* Ni5Pt6(0001) [R-3m]: r2SCAN WF 5.19 eV
* NaCu4Cd2ZnGa4(301) [P4/mbm]: r2SCAN WF 4.11 eV
* Cr2NbO6(211) [P4_2/mnm]: r2SCAN WF 5.76 eV
* WMo2Ni3Pd3(310) [Pmmn], treated as non-magnetic: r2SCAN WF 4.94 eV
* B2 NiGa(221), treated as non-magnetic: r2SCAN WF 4.71 eV
* KMoO3 [Cmmm], (131) surface: r2SCAN WF 3.50 eV
* CsIr4Al3Sn(001) [P4/nmm]: r2SCAN+rVV10 WF 1.72 eV
* TaSe3 (tantalum triselenide) [P2_1/m], (10-1) face: r2SCAN+D4 WF 5.19 eV
* CuBe4O5 [P42/mmc], (102) surface: r2SCAN+U WF 5.81 eV
* Ti6N5(10-1) [C2/m]: PBEsol WF 3.07 eV
* CoPd2Pt2(201) [P2/m]: r2SCAN WF 5.17 eV
* NbZnGaAl(111) [Pmmm]: r2SCAN WF 4.55 eV